Cs2PdBiSb (space group Amm2), (1+1) SL
functional: DFT (PBEsol)
theoretical band gap Eg: 0.6 eV

TiPtCuAu (space group I-4m2)
functional: LAK
theoretical band gap Eg: 0.0 eV

SrMgNi2Si2 (space group P-3m1)
functional: hybrid DFT (HSE06)
theoretical band gap Eg: 0.0 eV

zircon-type TiSiO4
functional: hybrid DFT (HSE06)
theoretical band gap Eg: 4.4 eV

FeNi4Pt (space group Amm2)
functional: DFT (PBEsol)
theoretical band gap Eg: 0.0 eV

rock-salt ZnS (space group Fm-3m)
functional: hybrid DFT (HSE06)
theoretical band gap Eg: 0.7 eV
lab value: ZnS (zincblende, F-43m): band gap = 3.68 eV (300 K)

CdTiGa2 (space group P4/mmm)
functional: DFT (r2SCAN)
theoretical band gap Eg: 0.0 eV

Ta2Nb2C3 (space group R3m), (4+4) SL
functional: hybrid DFT (HSE06)
theoretical band gap Eg: 0.0 eV